First-principles data

Calculations on PtCuAl$_2$ (I-4m2) with HSE06 yield a density of states within about 0.2 eV of the Fermi level of 0.155 states/eV per atom and a mean Fermi velocity of 11.46 10⁵ m/s. Calculations on Co7In (Fm-3m) (on the lattice of Rh7In) with TM yield a density of states within about 0.2 eV of the Fermi level of 1.092 states/eV per atom, a spin polarisation near the Fermi level of -66.40 % and a largest spin moment on one atom of 1.886 μB.